Li3CeP2 [P-3m1] was studied in r2SCAN meta-GGA, where its nearest neighbours (Li–P) equals 2.52 Å, its nearest neighbours (Li–Li) equals 2.61 Å and its nearest neighbours (Ce–P) equals 3.01 Å. Within r2SCAN meta-GGA, FeIr2 [I4/mmm] is found to have a nearest neighbours (Fe–Ir) of 2.62 Å.